Calculated properties

crystal & space group & case & method & remark & surface formation energy [J/m²] \\
\hline
orthorhombic Pb3SSe2(100) slab & Immm & 6.4 Å thin film & MACE-MPA-0 (machine-learned potential) & - & 0.4 \\
Ti2Si3Ge & C2 & (100) surface, 6.4 Å film & optB88-vdW & doubtful: it includes the strain energy of another functional's geometry & 1.8 \\
tetragonal ZnCd2S2Se(100) slab & I-4m2 & 8.1 Å thin film & DFT (PBEsol) & - & 0.4 \\
CoCuAl & F-43m & (110) surface, 5.9 Å film & MACE-MPA-0 (machine-learned potential) & - & 1.2 \\